First-principles data

When Zn+Ge co-substituted rocksalt GaN (cation-site fractions: 25% Zn, 25% Ge) (stress-free, one quasi-random Ga24Zn12Ge12N48 cell) is calculated with r2SCAN+rVV10, the mean Bader charge of Ga is 1.75 e, the mean Bader charge of Ge is 2.11 e, the mean Bader charge of Zn is 1.22 e and the mean Bader charge of N is -1.71 e.